Computed values

| Crystal | System | Method | Remark | Result |
|---|---|---|---|---|
| Nb3S4 (10-10)/PtP2 (110) stack | - | r2SCAN+rVV10 | this method failed a lab check: work of separation | work of separation 1.53 J/m^2 |
| O as an interstitial at the interface of WSi2(110) on Si(001) | 1.12×10¹⁴ per cm² | HSE06 | another sort of site lies lower; an idealized interface; the same calculation in r2SCAN failed its lab check | energy of the interstitial configuration in the interior of silicon, measured from the primary interface site 0.67 eV; relative energy of the interface interstitial (main interface site as zero) 0.00 eV; ΔE (main interface site → interstitial site in bulk WSi2) 4.48 eV |
| 1L WSSe (Se side down)/PdTe2 interface | - | r2SCAN+rVV10 with HSE06 band edges | this method failed a lab check: a barrier's change between two contacts, against spectra | Ec − EF at the interface 1.365 eV; EF − Ev at the interface 0.565 eV |
| interfacial Sc impurity occupying the Al, Ga or In site in the In0.5Al0.5P-on-In0.5Ga0.5P(001) heterostructure | impurity sheet density 1.55×10¹⁴ cm⁻² | HSE06 | - | segregation energy from bulk In0.5Ga0.5P -0.02 eV; segregation energy from bulk In0.5Al0.5P -0.03 eV; dopant energy in bulk In0.5Al0.5P relative to bulk In0.5Ga0.5P 0.01 eV; change in band lineup (In0.5Al0.5P minus In0.5Ga0.5P) 0.01 eV |